First-principles data

compound; space group; method; crystal density [g/cm³]; energy relative to competing phases [meV per atom]; cohesive energy per atom [eV atom⁻¹]; electronic density of states at the Fermi level N(EF) [per eV per atom]
ThSbAs; No. 129; DFT (r2SCAN); 8.85; -18; 4.94; 0.26